First-principles data

With RPBE ΔSCF on r2SCAN+rVV10 geometries, we obtain for a surface Rh atom (bonded to 9 Rh, and to C of the adsorbate; level with the adsorbate-free surface's top heavy atom; one of 6 alike) beside reacted InMe3 (split into CH3In (on Rh) and 2 × CH3 (on Rh)) on bare Rh(111) (coverage 1.01 per nm²) (remark: its lab check passed, but had no case like this; other products may be lower) a Rh 3d5/2 binding energy (referenced to the Fermi level, calibrated to one measured line) of 306.96 eV and a ΔEB(Rh 3d5/2) relative to the substrate line of -0.26 eV.

Calculations on the reaction Si (second layer) + Ge (top layer) → Si (top layer) + Ge (second layer) (direct exchange between the top two layers; the two bonded atoms swap places directly, with no adatom or vacancy to help) on H-covered Ge(001)-2×1 (2.56 nm² cell) with rev-vdW-DF2//r2SCAN+rVV10 (remark: not checked against measurements) yield a reaction energy, E(products) − E(reactants) of -0.13 eV.

Calculations on an H atom (neighbours Zn at 1.76 Å (which has 4 O), Zn at 1.89 Å (4 O); nearest O at 2.27 and 2.30 Å) with the most spin in its sphere at interstitial H (charge 0; as H on metal; nearest metals Zn at 1.8 Å, Zn at 1.9 Å, Ga at 2.5 Å, Ga at 3.2 Å and Zn at 3.5 Å) in amorphous Ga-Zn oxide (Ga:Zn = 1:1) with r2SCAN (remark: a learned potential made the glass; the structure isn't a minimum in HSE06; this form is never the stable one in HSE06) yield a local s spin magnetization inside the PAW sphere of 0.210 electrons.

Calculations on CH3CH2CH3 on the γ-TiAl(110) surface terminated by Al with detailed balance with unit sticking on rev-vdW-DF2 (remark: this method missed its lab check on binding energies) yield a log10(kd/s⁻¹) for desorption at 200 °C of 12.7, a log10(kd/s⁻¹) for desorption at 300 °C of 13.0 and a log10(kd/s⁻¹) for desorption at 400 °C of 13.2.